{"formula": "Zr2Sb", "sg": "I4/mmm", "case": "r2SCAN structure", "xc": "LAK + Boltzmann transport with a constant relaxation time", "remark": "the same calculation in r2SCAN missed its lab check on Hall coefficients for a constant mean free path; so anisotropic that a polycrystal's value can lie far from the mean", "initial slope dρ_H/dB of the ordinary Hall resistivity for B ∥ a at 295 K (negative if electron-like) [×10⁻¹⁰ m³/C]": 8.81, "ordinary Hall resistivity per unit field ρ_H/B at 295 K for weak B along c (negative for electron-like conduction) [×10⁻¹⁰ m³/C]": 0.421, "ordinary R_H at 295 K (low-field limit, directional average, negative if electron-like) [×10⁻¹⁰ m³/C]": 6.02}